{"formula": "In₉RbCs₂", "sg": "No. 119", "xc": "r²SCAN shifted to the HSE06 gap", "refractive index at long wavelengths": 5.87, "electronic permittivity": 34.4, "refractive index at 589 nm": 3.86, "birefringence at long wavelengths": 1.322, "birefringence at 589 nm": 0.829, "onset of direct absorption at 1 per μm [eV]": 0.41}
{"formula": "Cu₂Sc₃Si₄", "sg": "No. 12", "xc": "r²SCAN", "elastic constant (C11) [GPa]": 178, "elastic constant (C12) [GPa]": 96.6, "elastic constant (C13) [GPa]": 57.6, "elastic constant (C22) [GPa]": 237, "elastic constant (C23) [GPa]": 58.6, "elastic constant (C33) [GPa]": 234}
{"formula": "Ni₂LaSr", "sg": "No. 38", "xc": "r²SCAN", "plasma frequency [eV]": 2.94, "rms Fermi velocity [×10⁵ m/s]": 3.08, "resistivity times mean free path [×10⁻¹⁶ Ω m²]": 18.9, "lowest plasma frequency [eV]": 2.24, "highest plasma frequency [eV]": 3.26, "resistivity times mean free path along best axis [×10⁻¹⁶ Ω m²]": 15.4}
{"formula": "CmSi3N5", "sg": "P212121", "xc": "r²SCAN shifted to the HSE06 gap", "onset of direct absorption at 1 per μm [eV]": 4.94, "theoretical onset above band gap [eV]": 0.10, "onset of direct absorption at 10 per μm [eV]": 5.24, "direct absorption at 589 nm [per μm]": 0.00, "efficiency of an ideal solar cell 0.5 μm thick by direct absorption [%]": 0.0}